Simulation summary

MgYAl (P6_3/mmc), (10-10)-oriented surface, 13.1 Å slab by HSEsol => calculated electronic band gap 0.00 eV
Pb4CdS5 (Immm), (100)-oriented surface, 4.1 Å slab by HISS (remark: doubtful: the cells may differ in a second way, such as a distortion that only some of them made, so their differences needn't come from the stated change) => calculated electronic band gap 2.71 eV
Rb5AgO2S (P4/mmm) by PBEsol+D3(BJ) => calculated electronic band gap 1.35 eV
URuB4 (Cmmm), (010)-oriented surface, 4.7 Å slab by HISS => calculated electronic band gap 0.00 eV
K3NbSe2Te2 (Fmm2), (110)-oriented surface, 12.1 Å slab by DFT-HSE06 => calculated electronic band gap 2.16 eV
Sr2Cu2HfSe5 (C2/m), (010) surface, 4.0 Å film by HISS+SOC => calculated electronic band gap 3.17 eV
TaNbO5 (P2_1/m), (010)-oriented surface, 5.7 Å slab by DFT-r2SCAN => calculated electronic band gap 2.73 eV
Co5Ni2, slab cut parallel to the (001) plane, roughly 11 Å in thickness, a {210} face of the cubic parent, outermost cobalt substituted with copper by DFT-HSE06 => calculated electronic band gap 0.00 eV